First-principles data

formula; symmetry; case; method; remark; energy of formation [eV]
Cu6Au5Ni; Cmmm; neutral missing Au atom (v_Au) (site 2 of 3), 36-site supercell, all Δμ = 0 relative to the elemental phases; r2SCAN; -; 1.5
Zn3Pt; Pm-3m; neutral Zn on the Pt site (Zn_Pt), Pt-rich case, periodic cell with 32 atoms; PBEsol; doubtful; 2.0
Sn2SSe3; P3m1; neutral Sn on the S site (Sn_S) (site 1 of 2), 36-site supercell, all Δμ = 0 relative to the elemental phases; SOGGA; doubtful: it includes the strain energy of another functional's geometry; 1.1
Zn3Rh2IrZr3; P31m; neutral missing Rh atom (v_Rh), 27-site supercell, all Δμ = 0 relative to the elemental phases; PET-MAD-S 1.6 (machine-learned potential); -; 2.7